MgZnPbMnO6 (R3, No. 146) | PET-OMat-S+D3(BJ) (machine-learned potential) | modulus of rigidity (Hill average) 68.65 GPa | Hill Young's modulus EH 179.5 GPa | c11 264.9 GPa | c12 126.5 GPa | c13 102.0 GPa | c33 218.0 GPa
W3Si5C8 (Cm), neutral W vacancy (site 3 of 3), 32-atom cell | DFT-r2SCAN | density of states within about 0.4 eV of the Fermi energy 0.163 states/eV per atom